Q: What does r2SCAN give for FeGaMn [I4mm]?
A: The mean interband ε2 from 800 to 2500 nm is 20.

Q: What does r2SCAN give for Sr2AgAu [Pmc21]?
A: The reflectance (450 nm) is 51 %, the reflectance (550 nm) is 56 %, the reflectance (633 nm) is 60 % and the reflectance (650 nm) is 61 %.

Q: What does r2SCAN give for Ba3N6PuTh2 [C2/m]?
A: The magnetic moment is 0.33 μB/atom.

Task: estimate the r²SCAN+rVV10 result for C16H18ClN3O [P-1].
Answer: formation energy -0.12 eV/atom

Task: estimate the r²SCAN+rVV10 result for Sr3P2 (strontium phosphide) [P-3m1].
Answer: volume 30.4 Å³/atom

Q: What does r2SCAN give for IrLaPRhSn [P4/nmm]?
A: The interband ε2 (3 eV) is 15 and the interband ε2 (5 eV) is 11.

Task: estimate the r2SCAN result for Pt3Zn2Zr [P-3m1].
Answer: colour CIELAB (L*) 77, colour CIELAB (a*) 4, colour CIELAB (b*) 8 and colour CIELAB (C*) 9

Task: estimate the r2SCAN result for CaB4O6F2 [P-1].
Answer: elastic constant (C45) -0.7 GPa, elastic constant (C46) 1.3 GPa and elastic constant (C56) -2.8 GPa

Q: What does r2SCAN give for Tl2AcOs3O12 [R-3m]?
A: The nearest neighbours (Os–O) is 1.78 Å, the nearest neighbours (Tl–O) is 2.68 Å and the nearest neighbours (Ac–O) is 2.70 Å.

Q: What does r²SCAN+rVV10 shifted to the HSE06 gap give for C14H16N2O3S [Pc]?
A: The refractive index at long wavelengths is 1.84, the electronic permittivity is 3.37, the refractive index at 589 nm is 1.96, the birefringence at long wavelengths is 0.500, the birefringence at 589 nm is 0.737 and the onset of direct absorption at 1 per μm is 3.22 eV.

Q: What does r2SCAN give for Ni2RaS4 [P21/m]?
A: The calculated band gap is 0.81 eV.

Task: estimate the r2SCAN result for Al2V5 [C2/m] (remark: metallic, and in good metals electrons carry most of the heat).
Answer: bulk over shear modulus 1.74, longitudinal sound speed 6.73 km/s, transverse sound speed 3.84 km/s, mean sound speed 4.26 km/s, Debye temperature 525 K and minimum lattice thermal conductivity 1.4 W/(m K)